Computed values

Task: estimate the HSE06 on r2SCAN geometries result for interstitial copper (Cuᵢ) diffusion in TiC (titanium(IV) carbide) (Fm3̄m) (remark: not checked against measurements; a hybrid on so coarse a k-mesh is unreliable in a metal).
Answer: migration barrier (in all three dimensions) 2.11 eV

Task: estimate the PBEsol on HSE06 geometries result for F on C's site next to N on C's site in 4H-SiC (P63mc) (4H polytype, charge -1, spin 1/2, on the hexagonal site of C and the quasi-cubic site of C, about C1 symmetry, nucleus: C with 4 Si at 1.87 to 1.93 Å, 4.71 Å from the atom with the most spin).
Answer: isotropic ¹³C hyperfine coupling a 31.7 MHz, axial ¹³C hyperfine coupling b (A∥ = a + 2b) 3.34 MHz and net spin on the atom (in its Voronoi cell) 0.044 electrons

Q: What does HSE06 on r2SCAN geometries give for a Zn atom (neighbours O at 1.96, 1.97, 2.02 and 2.11 Å; nearest metal Zn at 2.99 Å; 4.05 Å from the defect) at an O vacancy (charge +1; the missing O was bonded to 1 In, 1 Ga and 1 Zn; nearest metals In at 1.8 Å, Zn at 2.0 Å, Ga at 2.8 Å, In at 3.6 Å and Zn at 4.0 Å) in InGaZnO₄ (amorphous, low density, 4.75 g/cm³) (remark: not checked against measurements; a learned potential made the glass; the isotropic part lacks core polarization; this form is never the stable one in HSE06)?
A: The isotropic ⁶⁷Zn hyperfine coupling is -4.7 MHz, the principal ⁶⁷Zn hyperfine value (smallest in size) is -4.5 MHz, the principal ⁶⁷Zn hyperfine value (middle in size) is -4.7 MHz and the principal ⁶⁷Zn hyperfine value (largest in size) is -4.9 MHz.

Task: estimate the r2SCAN+rVV10//rev-vdW-DF2 result for adsorbed CH₂CCCHCHCH on Al/Ir-terminated IrAl(110) (remark: the same calculation in rev-vdW-DF2 missed its lab check).
Answer: formation energy (against CH4(g) and H2(g)) 7.09 eV

Q: What does PBE0-D3(BJ) give for the gas-phase reaction AsH2(NHMe) → AsH + MeNH2 (remark: not checked against measurements)?
A: The reaction enthalpy at 298 K is 125.7 kJ/mol and the reaction entropy at 298 K and 1 bar is 144 J/(mol K).

Task: estimate the HSE06 on r2SCAN+rVV10 geometries result for an antipolar o-Hf₀.₅Zr₀.₅O₂ (100) film (Pbca, freestanding, 6 cation layers thick) (indexed using lattice parameters 10.0, 5.2 and 5.1 Å, alternating planes of hafnium and zirconium, uptake of 3 H₂O per 27 Å² cell on each face) (remark: the same calculation in r2SCAN+rVV10 missed its lab check).
Answer: surface energy (mean of both faces, relative to the crystal and free H2O at 0 K) -0.30 J/m2 and energy change from the bare film (per H2O taken up, negative if favorable) -1.184 eV

Task: estimate the r2SCAN+rVV10 result for a slab model of the orthorhombic Pca21 HfO₂ (100) surface (free-standing, 12 cation layers) (polar axis [001], no adsorbates) (remark: the same calculation in HSE06 missed its lab check; the k-mesh can miss a band edge).
Answer: ionisation energy (from the bulk band edge, mean of both faces) 8.04 eV

Q: What does transition-state theory on optB88-vdW//r2SCAN+rVV10 give for the reaction O-H* + Mo(MeCp)(CO)2(NO) → O-Mo(CO)2(NO)* + MeCpH (Mo(MeCp)(CO)2(NO) = dicarbonyl(methylcyclopentadienyl)(nitrosyl)molybdenum) on OH/NH-covered β-Si₃N₄(0001), with 6.0 OH nm⁻² and 6.0 NH nm⁻² (1.50 nm² supercell, gas pressure 10 Pa) (remark: r2SCAN+rVV10 missed its lab check on sticking probabilities; a higher saddle may lie on the way; an unconfirmed saddle; the slab has a lower form)?
A: The Arrhenius activation energy of the reaction from the adsorbed state (250 °C) is 1.39 eV, the log10 of the rate constant of the reaction from the adsorbed state in s⁻¹ (250 °C) is -1.3 and the log10 of the reaction probability per collision (250 °C) is -11.5.

Q: What does RPBE//rev-vdW-DF2 give for the decomposition of surface-bound H₂ to 2 surface-bound hydrogen atoms on Ir(111) already carrying 6.8 I per nm² (in-plane cell area 1.03 nm²) (remark: getting through the layer probably has a higher barrier; no saddle was found on the path; the clean surface's value is doubtful; it binds differently on the clean surface)?
A: The energy of the proposed path's top less that on the clean surface, both relative to the gas is 0.29 eV.

Task: estimate the PBEsol ΔSCF on HSE06 geometries result for a Si atom (bonded to 3 O at 1.62 to 1.64 Å and 1 Si at 2.27 Å; 3.6 Å from the defect's centre; 1.4 Å into the amorphous SiO2 from the interface) at an O vacancy with added F (charge -1; 1.6 Å into the amorphous HfO2 from the interface) in a stack of amorphous HfO2 on amorphous SiO2 (remark: atoms' shifts narrowly missed their lab check; one small model of the interface; includes a wider rearrangement of the stack; atoms move off their sites; the frozen core made Si's shifts 12% too large in test molecules).
Answer: core-level Si 2p binding-energy shift (relative to the mean line inside the amorphous SiO2 without the defect) -1.47 eV, initial-state part of the Si 2p shift (relative to the mean line inside the amorphous SiO2 without the defect) -0.91 eV and final-state (screening) part of the Si 2p shift (relative to the mean line inside the amorphous SiO2 without the defect) -0.56 eV

Task: estimate the HSE06 hybrid DFT result for wurtzite GaN with Ca on 25% of the cation sites and Ge on 25% of the cation sites (stress-free, one quasi-random Ga24Ca12Ge12N48 cell, single domain) (remark: the same calculation in r2SCAN+rVV10 missed its lab check).
Answer: piezoelectric constant d33 6.8 pm/V, piezoelectric constant d31 -3.0 pm/V, piezoelectric constant d15 -2.6 pm/V and piezoelectric constant d33,f of a clamped film (along c) 4.29 pm/V

Q: What does HSE06 hybrid DFT give for cobalt substituting for boron (Co_B) in c-boron monophosphide (remark: this method missed its lab check on levels)?
A: The emission width at 300 K (hole capture at charge -1) is 0.24 eV.

Q: What does RPBE on r2SCAN+rVV10 geometries give for a single Rh adatom on free-standing pristine monolayer h-BN under 4% biaxial tensile strain (remark: not checked against measurements)?
A: The barrier to pass through the sheet from where it lands is 5.10 eV.

Task: estimate the r2SCAN+rVV10 result for w-Al₀.₈₃Sc₀.₁₇N:In with In at 4.17% of cation sites (no applied stress, one SQS realization with cell contents Al₃₈Sc₈In₂N₄₈) (remark: this method missed its lab check).
Answer: electromechanical coupling kt² 10.9 %

Task: estimate the transition-state theory on r2SCAN+rVV10 result for one H2O molecule in amorphous hydrogenated silicon carbide (a-SiC:H) containing 42 at.% hydrogen (Si₄₀C₄₄H₆₀ model) (at the bottleneck in one periodic cell, closest contact 1.45 Å between H of the gas and H of the glass, opening centred 1.4 Å from the nearest atom of the undisturbed structure) (remark: not checked against measurements; the glass is a bond-switching model; may hold only below about 10^5 Pa; uncertain by an order of magnitude or more; a real film may be far more permeable).
Answer: log10 of the permeability in mol/(m s Pa) (that cell's, dilute gas, 25 °C) -22.8

Q: What does RPBE-D3//r2SCAN+rVV10 give for OH adsorbed on hydroxylated α-Al2O3(0001), with 15.3 bridging OH per nm² (coverage 0.73 per nm², intact) (remark: not checked against measurements; at best metastable, as a reacted form is lower in r2SCAN+rVV10)?
A: The adsorption energy (negative if bound) is -0.57 eV.

Q: What does r2SCAN with half a core hole give for the mean spectrum of 8 random O atoms in amorphous form of In₂O₃ (sample 4, generated by quenching, no defect introduced, smeared by 1 eV, energy axis anchored to the peak position measured for ZnO) (remark: not checked against measurements; a learned potential made the glass)?
A: The peak cross-section of the O K-edge absorption (1st of 2 peaks) is 1.15 Mb and the peak cross-section of the O K-edge absorption (2nd of 2 peaks) is 0.95 Mb.

Q: What does HISS give for an O vacancy filled by one H in amorphous In-Ga-Zn oxide, In:Ga:Zn atomic ratio 3:2:1 (site average) (remark: a learned potential made the glass; not checked against measurements; leaves out levels buried in the valence band, so may be too shallow; some of its traps are shallow in r2SCAN, and may ionise in a larger cell)?
A: The filled Kohn-Sham defect level relative to the conduction band minimum (charge -1) is -1.26 eV.

Task: estimate the r2SCAN with HSE06 band edges result for interstitial W in Dy2O3 (Ia-3) (remark: a lower state may be missing; spin-orbit coupling matters here, and is left out; less sure for a partly filled d or f shell; an unsure finite-size correction; the host's gap may be too narrow).
Answer: transition level above valence band (+6/+5) 1.51 eV and transition level below conduction band (+6/+5) 3.94 eV

Task: estimate the ωB97M-V//ωB97X-D3(BJ) result for the gas-phase dissociation (SiMeCl2)2⁻ → CH3SiClSiCl2CH3⁻ + Cl (parent molecule: 1,1,2,2-tetrachloro-1,2-dimethyldisilane) (remark: not checked against measurements).
Answer: dissociation energy at 0 K 2.93 eV

Q: What does HSE06 on r2SCAN geometries give for an O atom (bonded to 1 In and 3 Zn; 2.92 Å from the defect) at an O vacancy (charge 0; the missing O was bonded to 4 Zn; nearest metals Zn at 1.5 Å, Zn at 1.8 Å, Zn at 1.9 Å, Zn at 3.2 Å and Zn at 3.3 Å) in amorphous oxide with a metal composition of In:Ga:Zn = 1:1:4 (remark: such values missed their lab check; a learned potential made the glass)?
A: The quadrupole coupling C_Q of ¹⁷O is 4.35 MHz.

Task: estimate the HSE06 on r2SCAN geometries result for a Ga atom (neighbours O at 1.84, 1.93, 1.94, 1.98 and 2.11 Å; nearest metal Zn at 2.91 Å; 4.17 Å from the defect) at interstitial H (charge 0; as H on metal; nearest metals Zn at 1.7 Å, Zn at 1.8 Å, Zn at 3.0 Å, Zn at 3.1 Å and Zn at 3.3 Å) in amorphous Ga-Zn-O with Ga:Zn = 1:5 (remark: a learned potential made the glass; this form is never the stable one in HSE06).
Answer: net s spin on the atom (in its PAW sphere) -0.001 electrons, net p spin on the atom (in its PAW sphere) 0.000 electrons and net d spin on the atom (in its PAW sphere) 0.001 electrons

Q: What does GGA-PBEsol give for Ti lattice sites left vacant at random in TiSi (titanium monosilicide) (Pnma) (6.2 defects per 100 lattice sites, i.e. 12% of the Ti sublattice)?
A: The typical distance from Ti to the nearest Ti is 3.14 Å, the typical distance from Ti to the nearest Si is 2.53 Å and the typical distance from Si to the nearest Si is 2.37 Å.

Task: estimate the r2SCAN meta-GGA result for an O atom (bonded to 1 In, 1 Ga and 1 Zn; to 1 In, 1 Ga and 2 Zn without the defect; 2.57 Å from the defect) at an O vacancy holding one H (charge -1; as H on metal; the missing O was bonded to 2 In and 2 Zn; nearest metals Zn at 1.5 Å, In at 2.1 Å, In at 2.2 Å, Zn at 2.4 Å and In at 3.4 Å) in amorphous In-Ga-Zn oxide (In:Ga:Zn = 2:1:1) (remark: such values missed their lab check; a learned potential made the glass; it may ionize in a larger cell; metals trap two of the electrons, and in HSE06 such forms are almost never as stable as charge +1).
Answer: quadrupole coupling C_Q of ¹⁷O 5.69 MHz and field-gradient asymmetry η 0.17